Calculated properties

Q: What does r²SCAN-L give for WAlO4 [Cmmm] (-0.75% [010] uniaxial strain)?
A: The D(E) averaged from about 0.2 eV below to about 0.2 eV above E_F is 0.171 states/eV per atom.

Q: What does DFT-HSE06 give for Heusler Co2FeSi?
A: The D(E) averaged from about 0.2 eV below to about 0.2 eV above E_F is 0.115 states/eV per atom, the near-E_F spin polarization is 100 %, the Voigt–Reuss–Hill shear modulus is 127.5 GPa, the Hill-averaged Young's modulus is 320.1 GPa, the C11 is 341.9 GPa and the C12 is 156.7 GPa.

Task: estimate the DFT-PBEsol result for NbCrN [P4/nmm] (-0.5% uniaxial strain along [110]).
Answer: D(E) averaged from about 0.2 eV below to about 0.2 eV above E_F 0.373 states/eV per atom, elastic strain energy 0.606 meV per atom and σ (uniaxial, tension positive) -3.415 GPa

Q: What does SCAN give for Cr6IrRh [Pm-3]?
A: The D(E) averaged from about 0.2 eV below to about 0.2 eV above E_F is 1.344 states/eV per atom.

Task: estimate the vdW-DF3-opt2 result for V5Ru3 [P4/mmm] (biaxially strained by +2.25% in the (001) plane).
Answer: D(E) averaged from about 0.2 eV below to about 0.2 eV above E_F 1.168 states/eV per atom

Task: estimate the DFT-r2SCAN result for Ta2Ru [C2/m].
Answer: D(E) averaged from about 0.2 eV below to about 0.2 eV above E_F 0.644 states/eV per atom

Task: estimate the vdW-DF2 result for Hf3Fe4In [R-3m].
Answer: D(E) averaged from about 0.2 eV below to about 0.2 eV above E_F 1.056 states/eV per atom

Task: estimate the TASK result for Ti2Pt3 [Cmcm] (+2.4% [001] uniaxial strain).
Answer: D(E) averaged from about 0.2 eV below to about 0.2 eV above E_F 0.540 states/eV per atom

Q: What does DFT (LDA) give for W2SnSe4Te2 [P3m1]?
A: The D(E) averaged from about 0.2 eV below to about 0.2 eV above E_F is 0.255 states/eV per atom.

Q: What does rSCAN give for Co2AlGe [Fm-3m]?
A: The D(E) averaged from about 0.2 eV below to about 0.2 eV above E_F is 0.270 states/eV per atom, the average electron speed at the Fermi level is 7.136 10⁵ m/s, the near-E_F spin polarization is 45.42 % and the highest spin magnetic moment among all atomic sites is 0.777 μ_B.

Q: What does OFR2 give for Ti3Fe2Pd [P4/mmm]?
A: The D(E) averaged from about 0.2 eV below to about 0.2 eV above E_F is 0.614 states/eV per atom.

Q: What does BEEF-vdW give for Sr2Pd3ZnGe4 [P-4m2] (+0.5% uniaxial strain along [001])?
A: The D(E) averaged from about 0.2 eV below to about 0.2 eV above E_F is 0.456 states/eV per atom.

Q: What does mTASK give for SmAg2Ge2 [I4/mmm]?
A: The D(E) averaged from about 0.2 eV below to about 0.2 eV above E_F is 1.314 states/eV per atom, the near-E_F spin polarization is 81.53 % and the highest spin magnetic moment among all atomic sites is 5.472 μ_B.

Q: What does DFT-HSE06 give for MgPd5Cd2 [I4/mmm] (at the lattice parameters of MgPd5Zn2)?
A: The D(E) averaged from about 0.2 eV below to about 0.2 eV above E_F is 0.145 states/eV per atom.

Task: estimate the DFT-r2SCAN result for CrFeIr2 [Pmmm] (biaxially strained by +3% in the (001) plane).
Answer: D(E) averaged from about 0.2 eV below to about 0.2 eV above E_F 0.868 states/eV per atom, average electron speed at the Fermi level 3.590 10⁵ m/s, near-E_F spin polarization 1.07 % and highest spin magnetic moment among all atomic sites 3.320 μ_B

Task: estimate the DFT-PBEsol result for In3Al2N4As [Imm2] (biaxially strained by -0.8% in the (001) plane).
Answer: D(E) averaged from about 0.2 eV below to about 0.2 eV above E_F 0.086 states/eV per atom, elastic strain energy 0.891 meV per atom and average in-plane stress (tensile positive) -1.087 GPa

Q: What does WC give for GeSb3 [R-3m]?
A: The D(E) averaged from about 0.2 eV below to about 0.2 eV above E_F is 0.407 states/eV per atom.

Q: What does TM give for Zr5Cd2C3 [R-3m]?
A: The D(E) averaged from about 0.2 eV below to about 0.2 eV above E_F is 0.489 states/eV per atom.

Task: estimate the GAM result for Ta5Mn4Ni [P4/mmm] (+1% biaxial strain in the (001) plane).
Answer: D(E) averaged from about 0.2 eV below to about 0.2 eV above E_F 0.641 states/eV per atom, elastic strain energy 3.398 meV per atom and average in-plane stress (tensile positive) 3.907 GPa

Task: estimate the optPBE-vdW result for CrPt6P [P4/mmm].
Answer: D(E) averaged from about 0.2 eV below to about 0.2 eV above E_F 1.141 states/eV per atom, near-E_F spin polarization 35.81 % and highest spin magnetic moment among all atomic sites 2.934 μ_B

Q: What does DFT-HSE06 give for Hf2Se3 [C2/m]?
A: The D(E) averaged from about 0.2 eV below to about 0.2 eV above E_F is 0.359 states/eV per atom.

Q: What does DFT (LDA) give for SrAuAg [C2/m]?
A: The D(E) averaged from about 0.2 eV below to about 0.2 eV above E_F is 0.324 states/eV per atom.

Task: estimate the DFT-PBEsol result for Fe4Co2PdNi [P4mm] (P = 6 GPa).
Answer: D(E) averaged from about 0.2 eV below to about 0.2 eV above E_F 0.938 states/eV per atom, near-E_F spin polarization -66.97 % and highest spin magnetic moment among all atomic sites 2.779 μ_B

Q: What does MS-B86bl give for UCoGa5 [P4/mmm] (+2% [001] uniaxial strain)?
A: The D(E) averaged from about 0.2 eV below to about 0.2 eV above E_F is 0.697 states/eV per atom.